Calculations on Sr on Hf's site next to Y on Hf's site in HfZrO4 (Pc) (polar orthorhombic phase, Hf and Zr in alternate (001) planes, charge 0, spin 1/2, about C1 symmetry, nucleus: Hf with 7 O at 1.96 to 2.25 Å, 3.14 Å from the atom with the most spin) with DFT-HSE06 (remark: a lower, rearranged state exists; the isotropic part lacks core polarization) yield an A_iso(¹⁷⁷Hf) of -5.47 MHz and a dipolar ¹⁷⁷Hf hyperfine coupling constant T (A∥ = a_iso + 2T) of -0.14 MHz.
Calculations on an O vacancy near the interface of SiO2 on the polar faces of Al0.25Ga0.75N (3.0 Å into the amorphous SiO2 from interface 1, the metal face, (0001), of Al0.25Ga0.75N against SiO2, total charge 0, reaction: Si-Si + H2O → Si-OH + H-Si) with RPBE + transition-state theory with a kT/h prefactor (remark: one path at one site in one model; may include a change elsewhere in the stack; not checked against measurements) yield a log10(kf/s⁻¹) with zero-point energy correction at 125 °C of -23.8, a log10(kf/s⁻¹) with zero-point energy correction at 400 °C of -8.6, a log10(k_rev/s⁻¹) with zero-point energy correction at 125 °C of -18.0 and a log10(k_rev/s⁻¹) with zero-point energy correction at 400 °C of -5.1.
Calculations on Pt_Ge in rutile GeO2 (P4_2/mnm, No. 136) (net magnetization 1 μB (q = +1), 0 μB (q = 0)) with DFT-HSE06 yield a mass-weighted displacement ΔQ between charge states +1 and 0 of 0.83 amu^½ Å and a maximum atomic displacement between charge states +1 and 0 of 0.05 Å.
With DFT-HSE06, we obtain for interstitial Cr in GaAlSb2 (P-4m2) (an ordered alloy) (remark: a lower state may be missing; a further charge may be stable; this method missed its lab check) a most positive thermodynamically stable charge state of 1 e and a lowest charge state that is stable of 0.00 e.
Calculations on Zn_Al-Zn_Al in wurtzite AlN (P6_3mc, No. 186) (charge -1, spin 1/2, about Cs symmetry, nucleus: Al with 4 N at 1.86 to 1.90 Å, 1.86 Å from the atom with the most spin, mean of 2 alike) with r2SCAN on HSE06 geometries (remark: the isotropic part lacks core polarization) yield a ²⁷Al Fermi contact coupling A_iso of -20.7 MHz and a ²⁷Al anisotropic hyperfine constant b (A∥ = a + 2b) of 0.33 MHz.
Calculations on Nb_Hf-Zr_Hf in monoclinic HfO2 (P2_1/c, No. 14) (charge 0, spin 1/2, about C1 symmetry, nucleus: Zr with 7 O at 2.04 to 2.27 Å, part of the defect, 3.92 Å from the atom with the most spin) with r2SCAN on HSE06 geometries (remark: hardly checked against measurements for such a metal; the isotropic part lacks core polarization; in a test radical the isotropic part was over 25% off the all-electron value) yield a b(⁹¹Zr) (axial hf coupling, A∥ = a + 2b) of -0.62 MHz.
Calculations on an O atom (of a hydroxyl; neighbours Ga at 1.95 Å (which has 3 O), In at 2.16 Å (5 O); H at 1.015 Å; 1.02 Å from the defect) at interstitial H (charge -1; as a hydroxyl; nearest metals Ga at 2.3 Å, In at 2.4 Å, Ga at 2.6 Å, In at 2.6 Å and In at 3.4 Å) in a-InGaO (In:Ga = 3:1) with LAK ΔSCF on r2SCAN geometries (remark: a learned potential made the glass; it may ionize in a larger cell; metals trap two of the electrons, and in HSE06 such forms are almost never as stable as charge +1; without the cell's charged background, about 0.2 eV higher per unit of positive charge) yield a ΔEB(O 1s) with respect to the pristine-film O average of 0.45 eV.
Calculations on the reactant complex of the gas-phase protolysis MgCp2 + N2H4 → Mg(NH2NH)Cp + CpH (singlet) with PW6B95-D3(BJ)//ωB97X-D3(BJ) (remark: not checked against measurements) yield a H − H(separated reactants) at 298 K of -40.8 kJ mol⁻¹.
Calculations on the reaction Ru(cymene)(chd)* → Ru(cymene)* + chd* on Ru(0001) precovered with 5.7 CO per nm² (1.59 nm² cell, chd: 1,3-cyclohexadiene, cymene: p-cymene) with harmonic transition-state theory on optB88-vdW//rev-vdW-DF2 (remark: the same calculation in rev-vdW-DF2 missed its lab check on clean surfaces' barriers; the barrier may be too high, as the path starts above the reactants' lowest state; the path may rise further; any barrier to entering the layer is left out; only an estimate, as no saddle converged; may be too fast, as any rise to the separated fragments isn't counted) yield a common logarithm of the reaction probability per surface collision from the gas phase at 300 °C, layer blocking not included of -2.2.
Calculations on CH3CH2O on Rh(111) with 1.3 hfac nm⁻² preadsorbed (1.57 nm² cell, hfac: hexafluoroacetylacetonate) with r2SCAN+rVV10//rev-vdW-DF2 (remark: the same calculation in rev-vdW-DF2 missed its lab check on clean surfaces; the slab's lower magnetic state isn't used) yield a ΔE_form with CH4, H2O and H2 gases as the energy reference of 0.98 eV.
Calculations on the surface reaction SiH2I2* → SiH2I* + I* over MnP-structured RhSi(011), Si-terminated, axes b < a < c, with a preadsorbed F density of 10.1 per nm² (supercell area of 1.58 nm²) with rev-vdW-DF2 (remark: this method missed its lab check on clean surfaces' barriers; the layer has a lower arrangement that the search missed; the barrier may be too high, as the path starts above the reactants' lowest state; the surface itself rearranges; counts from the reactant's rearranged layer; the top may be too high, as its layer is in a higher form than the reactant's; may include a further rebuilding of the surface) yield an apparent activation barrier, referenced to the gas-phase reactant of 1.77 eV.
With PW6B95-D3(BJ)//ωB97X-D3(BJ), we obtain for the reactant complex of the gas-phase protolysis Ti(OH)2I2 + H2O → Ti(OH)3I + HI (singlet) (remark: not checked against measurements) a H − H(separated reactants) at 298 K of -40.5 kJ mol⁻¹.
Calculations on a Ga atom (bonded to 4 O; 3.80 Å from the defect) at an O vacancy (charge +2; the missing O was bonded to 1 In and 2 Ga; nearest metals Ga at 2.1 Å, Ga at 2.3 Å, In at 2.4 Å, Ga at 3.1 Å and Ga at 3.2 Å) in amorphous In-Ga oxide (In:Ga = 1:5) with HSE06 on r2SCAN geometries (remark: such values missed their lab check; a learned potential made the glass; includes a lasting rearrangement of the glass) yield a ⁷¹Ga NMR quadrupolar coupling parameter C_Q of -24.2 MHz.
Calculations on the ligand transfer F* + Ga(CH3)3 → CH3* + GaF(CH3)2, which hands CH3 to a top Al atom (originally bonded to 2 O and 2 F) on a-Al2O3 with 7.2 F/nm² (1.11 nm² supercell) with transition-state theory on RPBE//r2SCAN+rVV10 (remark: r2SCAN+rVV10 missed its lab check on barriers; a higher saddle may lie on the way; one patch of a glass that a learned potential made; the products lie above the transition state; the saddle may be that of another motion; the surface is metastable, as it has a lower form; this method's largest rise lies between other states) yield a log10 of the rate per vacant site in s⁻¹ for barrier crossing from the gas phase, 1 Torr and 150 °C of -5.1, a log10 of the rate per vacant site in s⁻¹ for barrier crossing from the gas phase, 1 Torr and 250 °C of -4.3 and a log10 of the rate per vacant site in s⁻¹ for barrier crossing from the gas phase, 1 Torr and 350 °C of -3.6.
Calculations on a Si DB backed by three O atoms near the Si0.75Ge0.25(110)/SiO2 interface, Si0.75Ge0.25 strained to Si (4.3 Å into the amorphous SiO2 from interface 2, total charge 0, reaction: Si-H + NH3 → Si-NH2 + H2) with RPBE (remark: one path at one site in one model; an end point may not be fully relaxed; may include a change elsewhere in the stack; more than one step, with one saddle converged; the path dips below its start; the reactants have a lower arrangement; not checked against measurements) yield an energy barrier from the initial state to the transition state of 0.81 eV.
With r2SCAN+rVV10, we obtain for the reaction Si-O + HF → Si-F + H-O of one molecule with one Si-O bond in amorphous phase of Na2Si2O5 (representative scissile bond of 1.64 Å, attacked Si center 4-fold coordinated by O, departing O 2-fold by Si with a bond angle of 130°) (remark: barely checked against measurements; a learned potential made the glass; other bonds change too; probably about 0.2 eV too low, to judge by coupled cluster on molecules; the search is unsure in glasses with a metal; the highest of 2 saddles; includes the molecule's move from another atom, where it may react more easily) a barrier height from the molecule's lowest-energy configuration adjacent to the bond of 1.83 eV.
With r2SCAN+rVV10, we obtain for Y,H-codoped polar orthorhombic Hf0.5Zr0.5O2 (Pca2₁) with Y on 6.25% of cation sites and H on 3.12% of anion sites (stress-free, Hf15Zr15Y2O62H2 SQS supercell, one configuration) a volume/cation of 33.76 Å³ and a mean polar displacement of the anions from their fluorite sites of 0.279 Å.
With LAK on r2SCAN geometries, we obtain for a Zn atom (bonded to 4 O; 2.79 Å from the defect) at interstitial H (charge -1; as H on metal; nearest metals In at 1.9 Å, In at 2.0 Å, Zn at 2.5 Å, Zn at 2.8 Å and In at 3.0 Å) in a-InZnO (In:Zn = 2:1) (remark: such values missed their lab check; a learned potential made the glass; usually not the lowest form at this charge) a zinc-67 quadrupolar coupling C_Q of -21.7 MHz.
Calculations on Ti_Si-O_i in 4H-SiC (4H polytype, charge +1, spin 1/2, on the quasi-cubic site of Si, about Cs symmetry, nucleus: Ti with 1 O at 1.93 Å and 5 C at 1.97 to 2.83 Å, part of the defect, 2.35 Å from the atom with the most spin) with DFT-HSE06 (remark: transition-metal guests' couplings missed their lab check; much of the isotropic part may be the PAW potential's error; the orbital term is left out, and may be large) yield a principal titanium-47 hyperfine parameter closest to zero of 7.78 MHz, a principal value of A(⁴⁷Ti) with the second-largest magnitude of 11.5 MHz, a principal titanium-47 hyperfine parameter of greatest magnitude of 17.1 MHz and a core-polarization contribution to the ⁴⁷Ti isotropic hyperfine coupling of 6.57 MHz.
With G0W0@ωB97X-D3(BJ)//ωB97X-D3(BJ), we obtain for gaseous NbF5(NHMe2) (name: (dimethylamine)pentafluoroniobium) (remark: not checked against measurements) a BE of occupied level 19 (levels counted from the highest, degeneracies grouped) of 30.0 eV, a BE of occupied level 20 (levels counted from the highest, degeneracies grouped) of 35.2 eV and a BE of occupied level 21 (levels counted from the highest, degeneracies grouped) of 36.1 eV.
With DFT-r2SCAN, we obtain for cleavage along the (11-20) plane of SiO2 (P3_121, No. 152) (α-quartz polymorph, O/O terminations, corrugated fracture surfaces overlapping by 1.05 Å along the plane normal) a maximum atomic moment m_max at a rigid cleavage opening of 1.9 Å of 0.18 Bohr magnetons, a maximum atomic moment m_max at a rigid cleavage opening of 2.6 Å of 0.40 Bohr magnetons and a maximum atomic moment m_max at a rigid cleavage opening of 3.6 Å of 0.47 Bohr magnetons.
With PBEsol ΔSCF on r2SCAN+rVV10 geometries, we obtain for a surface O atom (bonded to H and Si, and to Zr of the adsorbate; donating an H bond to Cl; level with the adsorbate-free surface's top heavy atom) beside reacted ZrCl4 (split into Cl3Zr (on O) and Cl (with no bond to the surface)) on Si(111) with a full monolayer of OH in on-top sites (coverage = 0.87/nm2) (remark: its lab check passed, but had no case like this; an idealized termination; other products may be lower) an O 1s core-level binding energy (CLBE, from the surface's pre-adsorption vacuum level, aligned to one measured peak) of 536.38 eV.
Calculations on the reaction N-SiH3* + N2H4 → N-SiH2(NHNH2)* + H2 (co-reactant's ligand exchange; following N-H* + SiH3(NiPr2) → N-SiH3* + HNiPr2; the grafted Si is bonded to one NH of the surface) on β-Si3N4(0001) with 6.0 NH2 and 6.0 NH per nm² (1.50 nm² cell) with HSE06-D3(BJ)//r2SCAN+rVV10 (remark: the saddle covers only a later part of the step) yield a computed energy gap of the thin slab including surface states at the reaction's saddle point of 4.44 eV.
With HSE06 on r2SCAN geometries, we obtain for an In atom (neighbours O at 2.02, 2.03, 2.10 and 2.10 Å; nearest metal Ga at 3.14 Å; 2.27 Å from the defect) at an O vacancy (charge +2; the missing O was bonded to 3 In and 1 Ga; nearest metals In at 2.3 Å, Ga at 2.4 Å, In at 2.5 Å, In at 3.2 Å and Ga at 3.5 Å) in amorphous In-Ga oxide (In:Ga = 2:1) (remark: such values missed their lab check, which had only other elements; a learned potential made the glass) a ¹¹⁵In nuclear quadrupole coupling constant (C_Q) of 342 MHz and an asymmetry parameter η of the electric field gradient tensor of 0.46.